Experimentally, unstrained MnSi (cubic B20, P213) has an ordered moment of 0.4 μB (for Mn, helimagnetic ordered state).
Task: estimate the GGA-PBEsol result for B20 MnSi [P213] (under biaxial strain of +1% in the (110) plane).
Answer: electronic DOS in a window of about ±0.2 eV centered on the Fermi energy 0.678 states/eV per atom, spin polarization P close to the Fermi level -39.36 %, largest on-site spin moment 0.981 Bohr magnetons, strain energy 3.045 meV per atom and average in-plane normal stress (+ tensile, − compressive) 4.534 GPa

Task: estimate the rMS-RPBEl result for Ag8Al3Ga3 [Pm] (Pm order with 42% unlike pairs).
Answer: electronic DOS in a window of about ±0.4 eV centered on the Fermi energy 0.281 states/eV per atom

Task: estimate the r²SCAN result for TiNb6In [Amm2] (under 1.5 GPa).
Answer: a-axis lattice constant 3.361 Å, lattice constant b 9.271 Å, c lattice constant 9.292 Å, crystal density 8.259 g/cm3, average nearest-neighbor distance 2.811 Å and shortest Ti nearest-neighbour distance 2.757 Å

Task: estimate the PET-MAD-S 1.6 (machine-learned potential) result for MgPb4S5 [R-3m].
Answer: lowest q = 0 optical phonon frequency ν_opt (minus sign if imaginary) 32.41 cm-1

Q: What does DFT-LDA give for Zr6N [P-31m] (uniaxial [11-20] strain of +1%, laterally clamped)?
A: The electronic DOS in a window of about ±0.2 eV centered on the Fermi energy is 0.943 states/eV per atom.

Task: estimate the GGA-PBEsol result for IrCo4Ni2 [R3m] (under biaxial strain of -2% in the (0001) plane).
Answer: electronic DOS in a window of about ±0.2 eV centered on the Fermi energy 1.188 states/eV per atom, spin polarization P close to the Fermi level -41.54 %, largest on-site spin moment 1.655 Bohr magnetons, strain energy 17.28 meV per atom and average in-plane normal stress (+ tensile, − compressive) -12.70 GPa

Q: What does r²SCAN give for Mg3CuO4 [Cmmm]?
A: The total magnetic moment per atom is 0.1 μB per atom.

Q: What does HSE06+D3(BJ) give for C6H2Cl2O4 [P21/c] (under 3 GPa)?
A: The theoretical bandgap is 1.8 eV.

Task: estimate the r²SCAN result for Ti3MoB4 [R-3m].
Answer: average volume per atom 11 Å³ per atom

Task: estimate the r²SCAN result for Hf2ZrTiSi4 [Pm] (-3% uniaxial strain along [100]).
Answer: electronic DOS in a window of about ±0.2 eV centered on the Fermi energy 0.228 states/eV per atom, strain energy 13.97 meV per atom and tension-positive uniaxial stress -9.024 GPa

Task: estimate the r²SCAN result for Ti3Pt2NiSi3 [P3m1].
Answer: electron effective mass 1.91 mₑ

Q: What does MS-PBEl give for CaFeSn [P4/nmm]?
A: The theoretical bandgap is 0.0 eV.

Q: What does EAM (force field) give for AgCo4 [I4/m] (under biaxial strain of -3% in the (001) plane)?
A: The average volume per atom is 12 Å³ per atom.

Q: What does GGA-PBEsol give for Au6BBi2 [Fm-3m]?
A: The bulk modulus K is 130 GPa.

Q: What does GGA-PBEsol give for V6C3N [R3]?
A: The average volume per atom is 10 Å³ per atom.

Task: estimate the GGA-PBEsol result for Pb2Hg3S4Se [Imm2].
Answer: average volume per atom 30 Å³ per atom

Task: estimate the HSEsol+SOC result for La2Sc2HfZrPt4 [C222] ([100]–[001] shear strain: +6.75%).
Answer: theoretical bandgap 0.0 eV

Task: estimate the r²SCAN result for Ga5C3N [P63mc].
Answer: heat of formation 0.2 eV atom⁻¹

Q: What does r2SCAN+rVV10 give for ZrSn2Se6 [P-3m1] (remark: doubtful: it includes the strain energy of another functional's geometry)?
A: The heat of formation is -0.8 eV atom⁻¹.

Task: estimate the r²SCAN result for In2Al3P4Sb [Cm].
Answer: electron effective mass 0.33 mₑ

Q: What does PET-MAD-S 1.6 (machine-learned potential) give for SrZnSn2 [Cmcm] (remark: without LO-TO splitting)?
A: The top zone-centre optical mode is 202 cm-1.

Q: What does GGA-PBEsol give for Fe5Co3 [I4/mmm]?
A: The electronic DOS in a window of about ±0.2 eV centered on the Fermi energy is 0.475 states/eV per atom, the spin polarization P close to the Fermi level is -32.76 %, the polycrystalline shear modulus in the Voigt-Reuss-Hill approximation is 112.8 GPa, the E_Hill is 289.5 GPa, the elastic stiffness constant C11 is 397.3 GPa and the elastic stiffness constant C12 is 100.1 GPa.

Task: estimate the GGA-PBEsol result for defect zinc-blende Si3P4.
Answer: average volume per atom 18 Å³ per atom

Q: What does r2SCAN+rVV10 give for HgPbS2 [P-4m2]?
A: The electron effective mass is 0.27 mₑ.

Q: What does HSE give for MgCr5Te8 [F-43m]?
A: The electronic DOS in a window of about ±0.4 eV centered on the Fermi energy is 0.182 states/eV per atom, the spin polarization P close to the Fermi level is 86.33 % and the largest on-site spin moment is 3.893 Bohr magnetons.

Task: estimate the HSE result for Al4BN4As [R3m].
Answer: theoretical bandgap 0.0 eV

Q: What does HSE12s give for Ca8Te3SeH8 [C2/m]?
A: The theoretical bandgap is 2.0 eV.

Q: What does GGA-PBEsol give for Pb2VO4 [I4/mmm] (at the lattice parameters of Ba2VO4)?
A: The electronic DOS in a window of about ±0.2 eV centered on the Fermi energy is 0.443 states/eV per atom, the spin polarization P close to the Fermi level is 86.86 % and the largest on-site spin moment is 0.739 Bohr magnetons.

Q: What does DFT-LDA give for Mg2YTaO6 [R3] (remark: doubtful: it includes the strain energy of another functional's geometry)?
A: The heat of formation is -3.3 eV atom⁻¹.

Q: What does DFT-LDA give for BiN2F5 [Immm] (remark: doubtful)?
A: The hole effective mass (harmonic mean over directions) is 7.945 mₑ.

Task: estimate the r²SCAN result for Cu2ZnGeS4 [Ama2] (+1.5% equibiaxial strain in (100), other strain components zero).
Answer: electronic DOS in a window of about ±0.4 eV centered on the Fermi energy 0.309 states/eV per atom, strain energy 3.727 meV per atom and average in-plane normal stress (+ tensile, − compressive) 2.170 GPa

Q: What does r²SCAN give for TaPt2Ni [I4/mmm] (uniaxial strain ∥ [001]: +1%)?
A: The average volume per atom is 15 Å³ per atom.